First-principles data

The reaction OH* + Si(OH)(OtBu)3 → C12H27O4Si* + H2O (Si(OH)(OtBu)3 = tris(tert-butoxy)(hydroxy)silane) at a full inhibitor layer of (dimethylamino)trimethylsilane (bound by SiMe3(NMe2) + H* → SiC3H9* + C2H7N; 0.7 per nm²) on SiOCH model surface of methylated a-SiO2 (2.8 Si-CH3/nm², 1.4 OH/nm²) (1.45 nm² supercell) was studied in r2SCAN+rVV10 (remark: one patch of a glass that a learned potential made; the slab may have a lower form), where its Bader charge on the reacting Si atom in the transition state equals 3.22 e and its Bader charge on the reacting H atom in the transition state equals 0.67 e.
The reaction RuO4 → RuO3* + O* at a full inhibitor layer of 1-octanethiol (bound by OctSH → C8H17S* + ½ H2; 6.1 per nm²), less one molecule per cell, on clean Cu(111) surface (1.48 nm² supercell) was studied in rev-vdW-DF2//r2SCAN+rVV10 (remark: not checked against measurements), where its reaction energy from the separated reactants to the adsorbed products equals -1.76 eV.
Within transition-state theory on optB88-vdW//r2SCAN+rVV10, the reaction HfCp(NMe2)3 → Hf(C5H5)(NMe2)2* + NMe2* (HfCp(NMe2)3 = (cyclopentadienyl)tris(dimethylamido)hafnium) on clean Pt(111) surface (in-plane cell area 1.07 nm², pressure of the gas 10 Pa) (remark: r2SCAN+rVV10 missed its lab check on sticking probabilities; crowded by its periodic images; its electronic state is in doubt; other bonds change too; the saddle covers only part of the step; the saddle may be that of another motion) is found to have a lg(k/s⁻¹) for the reaction starting from the adsorbed state, 250 °C of 10.0.
Within transition-state theory on r2SCAN+rVV10, the reaction Ru(tmm)(CO)3 → Ru(tmm)(CO)2* + CO* (Ru(tmm)(CO)3 = tricarbonyl(trimethylenemethane)ruthenium) at a full inhibitor layer of benzoic acid (bound by PhCOOH → C7H5O2* + ½ H2; 5.6 per nm²) on bare (100) face of TiN (in-plane cell area 1.78 nm², pressure of the gas 10 Pa) (remark: not checked against measurements; a surface atom is drawn up, over an unknown barrier; from a constrained structure, not a true saddle; with estimated vibrations) is found to have a kB T² d ln k/dT for the reaction from the adsorbed state at 250 °C of 6.79 eV, a log10 of the prefactor of the reaction from the adsorbed state in s⁻¹ at 250 °C of 11.3, a lg(k/s⁻¹) for the reaction starting from the adsorbed state, 250 °C of -54.1 and a log10 of the reaction probability at 250 °C of -68.7.
Within HSE06-D3(BJ)//r2SCAN+rVV10, the reaction Ru(acac)2* + H2 → RuH(acac)* + Hacac on amorphous WO3 with 4.1 OH per nm² (a model of tungsten's native oxide), carrying the product of O-H* + Ru(acac)3 → O-Ru(acac)2* + Hacac (1.46 nm² supercell) (remark: not checked against measurements; one patch of a glass that a learned potential made; the precursor's own reaction is doubtful) is found to have a reaction energy from the separated reactants to the adsorbed products of 0.51 eV, a reaction energy from the separated reactants to the separated products of 1.27 eV and an energy required to desorb the gaseous product of 0.76 eV.
The reaction Hf(NEtMe)4 → HfC12H32N4(H)* (in which the surface's O-H bond parts, with what it took from the surface in brackets; Hf(NEtMe)4 = tetrakis(ethylmethylamido)hafnium) at a full inhibitor layer of ethanol (bound by EtOH + OH* → C2H5O* + H2O; 5.9 per nm²), less one molecule per cell, on amorphous HfO2 with 6.7 OH per nm² (1.19 nm² cell) was studied in HSE06-D3(BJ)//r2SCAN+rVV10 (remark: not checked against measurements; a product has no bond to the surface, and might desorb; one patch of a glass that a learned potential made), where its reaction energy from the separated reactants to the adsorbed products equals -0.47 eV.
Within optB88-vdW//r2SCAN+rVV10, the reaction MoCl5 → MoCl4* + Cl* at a full inhibitor layer of bis(dimethylamino)dimethylsilane (bound by SiMe2(NMe2)2 + H* → SiC4H12N* + C2H7N; 2.0 per nm²), less one molecule per cell, on amorphous MoO3 with 4.1 OH per nm² (a model of molybdenum's native oxide) (1.46 nm² cell) (remark: not checked against measurements; one patch of a glass that a learned potential made; the reference layer relaxed to a lower form; the top may be a constrained point on the way into the layer) is found to have an ETS relative to the separated reactants of -0.78 eV, a ΔE‡ (from the adsorbed state) of 0.73 eV and a change in transition-state energy on inhibition, inhibited minus uninhibited, most favourable site on each surface of 0.10 eV.
Within r2SCAN+rVV10, the reaction Mo(CO)2(NO)* + H2 → Mo(CO)(NO)(H2)* + CO on amorphous TiO2 with 4.1 OH per nm², carrying the product of O-H* + Mo(MeCp)(CO)2(NO) → O-Mo(CO)2(NO)* + MeCpH (1.46 nm² supercell) (remark: one patch of a glass that a learned potential made) is found to have a Bader charge on the reacting Mo atom in the transition state of 1.70 e and a Bader charge on the reacting C atom in the transition state of 1.15 e.
Within transition-state theory on r2SCAN+rVV10, the reaction C6H9* + H2O → hexyne + OH* at a full inhibitor layer of 3-hexyne (bound by hexyne → C6H9* + H*; 2.6 per nm²) on bare C54-phase TiSi2(001) (in-plane cell area 1.57 nm², pressure of the gas 10 Pa) (remark: this method missed its lab check on layers' densities and losses; the slab has a lower form; with estimated vibrations) is found to have a log10 of the desorption rate constant of the gaseous product in s⁻¹ at 250 °C of 3.6 and a log10 of the reaction probability at 250 °C of -6.6.
Within rev-vdW-DF2//r2SCAN+rVV10, the reaction AlHMe2 → AlCH4* + CH2* + H* (in which further bonds part too; AlHMe2 = hydridodimethylaluminium) on clean Ru(0001) surface (1.01 nm² supercell) (remark: not checked against measurements) is found to have a reaction energy from the separated reactants to the adsorbed products of -3.52 eV.
The reaction [C4H9S]* + MoCl5 → Cl* + [C4H9S]MoCl4* at a full inhibitor layer of butanethiol (bound by BuSH → C4H9S* + ½ H2; 5.3 per nm²), less one molecule per cell, on (2×1) oxygen-covered W(110) surface (½ ML in threefold sites) (1.70 nm² supercell) was studied in r2SCAN+rVV10 (remark: not checked against measurements; the reference layer relaxed to a lower form; the top may be a constrained point on the way into the layer), where its ETS relative to the separated reactants equals -1.52 eV.
Within optB88-vdW//r2SCAN+rVV10, the reaction Cl* + Si3H8 → H* + SiH(SiH3)2Cl on Si0.5Ge0.5(100)-(2×1):Cl (1 Cl per dimer atom) (1.22 nm² supercell) (remark: r2SCAN+rVV10 missed its lab check on barriers; one random arrangement of the alloy) is found to have a ΔE‡ (from the adsorbed state) of 1.34 eV and an ETS relative to the separated reactants of 0.88 eV.
Within rev-vdW-DF2//r2SCAN+rVV10, Mo(CO)6 adsorbed on a full inhibitor layer of 3-hexyne (bound by hexyne → C6H9* + ½ H2; 3.3 per nm²), less one molecule per cell, on clean Mo(110) surface (1.54 nm² supercell) (remark: not checked against measurements) is found to have a molecular adsorption energy, E(surface + molecule) − E(surface) − E(molecule) of -0.34 eV.
The reaction C2H3O2* + H2 → AcOH + H* at a full inhibitor layer of acetic acid (bound by AcOH → C2H3O2* + ½ H2; 5.2 per nm²) on clean c-TaN(100), distorted (in-plane cell area 1.54 nm², pressure of the gas 10 Pa) was studied in transition-state theory on r2SCAN+rVV10 (remark: this method missed its lab check on layers' densities and losses; a structure isn't fully relaxed; the ideal slab's distortion is peculiar to this cell; the top comes before the co-reactant splits), where its kB T² d ln k/dT for the reaction from the adsorbed state at 250 °C equals 1.24 eV, its log10 of the prefactor of the reaction from the adsorbed state in s⁻¹ at 250 °C equals 12.4, its lg(k/s⁻¹) for the reaction starting from the adsorbed state, 250 °C equals 0.5, its log10 of the rate constant of the reverse reaction in s⁻¹ at 250 °C equals 11.9 and its log10 of the reaction probability at 250 °C equals -24.7.
The reaction Ru(tmm)(CO)3 → Ru(tmm)(CO)2* + CO (Ru(tmm)(CO)3 = tricarbonyl(trimethylenemethane)ruthenium) at a full inhibitor layer of (dimethylamino)trimethylsilane (bound by SiMe3(NMe2) + H* → SiC3H9* + C2H7N; 3.4 per nm²), less one molecule per cell, on Si(100)-2×1 fully covered by H–Si–Si–OH dimers with the same orientation along the row (1.18 nm² supercell) was studied in r2SCAN+rVV10 (remark: not checked against measurements; from a constrained structure, not a true saddle), where its ETS relative to the separated reactants equals 1.26 eV, its ΔE‡ (from the adsorbed state) equals 2.02 eV and its change in transition-state energy on inhibition, inhibited minus uninhibited, most favourable site on each surface equals 0.10 eV.
Within transition-state theory on ωB97M-V//r2SCAN+rVV10, the reaction O-H* + Ru(PhEt)(Et-chd) → O-Ru(Et-chd)(PhEt·H)* (Ru(PhEt)(Et-chd) = (1-ethyl-1,4-cyclohexadiene)(ethylbenzene)ruthenium) on amorphous Si2N2O slab bearing NH2 (1.7 nm⁻²), OH (3.4 nm⁻²) and NH (3.4 nm⁻²) (in-plane cell area 1.18 nm², pressure of the gas 10 Pa) (remark: r2SCAN+rVV10 missed its lab check on sticking probabilities; a higher saddle may lie on the way; a lower path may exist; an unconfirmed saddle; crowded by its periodic images; from a constrained structure, not a true saddle; its edge-sharing tetrahedra may be unusually reactive; one patch of a glass that a learned potential made; the slab has a lower form; with estimated vibrations) is found to have a lg(k/s⁻¹) for the reaction starting from the adsorbed state, 250 °C of -6.7.
Within r2SCAN+rVV10, tricarbonyl(2,3-dimethylbutadiene)ruthenium adsorbed on bare NiAl(110) (0.92 nm² cell) (remark: not checked against measurements; the adsorbed molecule has a nearly broken bond) is found to have a molecular adsorption energy, E(surface + molecule) − E(surface) − E(molecule) of -1.68 eV.
The reaction Si-H* + Hf(MeCp)2Me(OMe) → Si-OMe* + HfH(MeCp)2Me (Hf(MeCp)2Me(OMe) = methoxo(methyl)bis(methylcyclopentadienyl)hafnium) on H-passivated 4H-SiC(0001) with one H atom per top-layer Si (0.98 nm² supercell) was studied in optB88-vdW//r2SCAN+rVV10 (remark: r2SCAN+rVV10 missed its lab check on barriers; a lower path may exist; on the hexagonally stacked one of this polytype's two terraces), where its ΔE‡ (from the adsorbed state) equals 2.59 eV and its ETS relative to the separated reactants equals 1.74 eV.
The initial uptake of Co(CO)3(NO) with no inhibitor on bare ruthenium(0001) versus amorphous SiO2, OH coverage 4.1 nm⁻² (gas-phase precursor at a pressure of 10 Pa) was studied in transition-state theory on optB88-vdW//r2SCAN+rVV10 (no better than guessing on published processes) (remark: r2SCAN+rVV10 missed its lab check on sticking probabilities; first steps on ideal surfaces, not a film's selectivity; one patch of a glass that a learned potential made; the slab has a lower form; this approach missed its lab check on selectivity; uptake on Ru(0001) may be too high), where its log10 of the relative uptake rate on Ru(0001) versus SiO2 at 150 °C equals 10.9, its log10 of the relative uptake rate on Ru(0001) versus SiO2 at 250 °C equals 9.5 and its log10 of the relative uptake rate on Ru(0001) versus SiO2 at 350 °C equals 8.5.
Within rev-vdW-DF2//r2SCAN+rVV10, the reaction [C4H9S]* + Ru(EtCp)2 → EtCp* + [C4H9S]Ru(EtCp) (Ru(EtCp)2 = bis(ethylcyclopentadienyl)ruthenium) at a full inhibitor layer of butanethiol (bound by BuSH → C4H9S* + H*; 2.5 per nm²) on bare (100) face of TiC (1.21 nm² supercell) (remark: not checked against measurements; from a constrained structure, not a true saddle) is found to have an ETS relative to the separated reactants of 2.45 eV and a ΔE‡ (from the adsorbed state) of 3.38 eV.
Within transition-state theory on r2SCAN+rVV10, the reaction AlMe2(OiPr) → C5H12AlO* + H* (by C-H scission; AlMe2(OiPr) = isopropoxodimethylaluminium) on disordered RuO2 layer on Ru(0001), with 3.8 OH per nm² (a model of ruthenium's native oxide) (1.57 nm² cell, gas at 10 Pa) (remark: this method missed its lab check on sticking probabilities; a lower, reacted state exists; one patch of a glass that a learned potential made; other bonds change too; the adsorbed molecule has a nearly broken bond; the reference surface relaxed to a lower form; with estimated vibrations) is found to have a log10 of the prefactor of the reaction from the adsorbed state in s⁻¹ at 250 °C of 13.0 and a lg(k/s⁻¹) for the reaction starting from the adsorbed state, 250 °C of -5.5.
The reaction Ru(tmm)(CO)3 → Ru(tmm)(CO)2* + CO* (Ru(tmm)(CO)3 = tricarbonyl(trimethylenemethane)ruthenium) at a full inhibitor layer of 3-hexyne (bound by hexyne → C6H9* + ½ H2; 3.4 per nm²) on clean Co(0001) surface (1.47 nm² supercell) was studied in optB88-vdW//r2SCAN+rVV10 (remark: not checked against measurements; the top is only an upper limit; the top may be a constrained point on the way into the layer), where its ETS relative to the separated reactants equals 1.85 eV.
The reaction [C4H9S]* + HfCl4 → Cl* + [C4H9S]HfCl3 at a full inhibitor layer of butanethiol (bound by BuSH → C4H9S* + ½ H2; 5.7 per nm²) on clean Ir(111) surface (1.59 nm² supercell) was studied in r2SCAN+rVV10 (remark: not checked against measurements), where its reaction energy from the separated reactants to the adsorbed products equals 0.51 eV and its reaction energy from the separated reactants to the separated products equals 1.57 eV.
The reaction O-[C6H11]* + HfCl4 → O-HfCl3* + [C6H11]Cl* at a full inhibitor layer of 3-hexyne (bound by hexyne + H* → C6H11*; 2.8 per nm²), less one molecule per cell, on Co native oxide surface model: wurtzite CoO(0001), 5.7 OH/nm², all bridging (in-plane cell area 1.40 nm², pressure of the gas 10 Pa) was studied in transition-state theory on HSE06-D3(BJ)//r2SCAN+rVV10 (remark: not checked against measurements; an unconfirmed saddle; other bonds change too; the product can fall back, so it assumes a further step that takes 1 s; with estimated vibrations), where its log10 of the site-normalized net reaction rate in s⁻¹ at 150 °C, with competing channels neglected equals -28.4, its log10 of the site-normalized net reaction rate in s⁻¹ at 250 °C, with competing channels neglected equals -20.5 and its log10 of the site-normalized net reaction rate in s⁻¹ at 350 °C, with competing channels neglected equals -15.1.